| compound | system | functional | remark | result |
|---|---|---|---|---|
| hydroxyl-terminated wurtzite ZnO(0001) with bridging OH at a surface density of 5.6 nm⁻² | surface O atom (bonded to 2 H and Zn; donating an H bond to O, donating an H bond to S; 0.6 Å above the adsorbate-free surface's top heavy atom) beside reacted H2S (split into SH (on Zn) and H (on O)), areal coverage of 0.92 per square nanometer | HSE06 ΔSCF on r²SCAN+rVV10 geometries | its lab check passed, but had no case like this; the slab has an unscreened polarization field; the slab's own field lowers the top's lines by roughly 0.2 eV against the substrate's; other products may be lower | O 1s XPS peak position on a binding-energy scale zeroed at the adsorbate-free surface's vacuum level and calibrated with one measured line 535.97 eV; O 1s chemical shift referenced to the substrate's own O 1s line 2.85 eV |
| monolayer SnSe in the SnS structure | unpolarized state clamped to the polar lattice, -4% equibiaxial strain | r2SCAN | not checked against measurements | total-energy difference E − E(polar) 53.62 meV per 4-atom cell |